First-principles data

| Crystal | Space group | System | Method | Remark | Result |
|---|---|---|---|---|---|
| SrZn₂In | F4̄3m | constrained to the SrMg₂In lattice | DFT (LDA) | without LO-TO splitting | top optical phonon 135 cm-1 |
| TaPt5 | Cmmm | at 8 GPa | DFT-r2SCAN | - | longest distance from Ta to its first shell of neighbours 2.781 Å; change in volume -2.735 % |
| CsC₂O₂ | C2/m | uniaxial [010] strain of +2.4% | DFT-PBEsol | - | lowest optical phonon at the zone centre (negative if imaginary) 49.33 cm⁻¹; mean electronic relative permittivity 2.764; long-wavelength refractive index (mean over directions) 1.663 |
| L12 Fe₃Pt | Pm3̄m | -1.2% isotropic strain within the (110) plane | DFT-HSE06 | - | lowest optical phonon at the zone centre (negative if imaginary) 98.19 cm⁻¹ |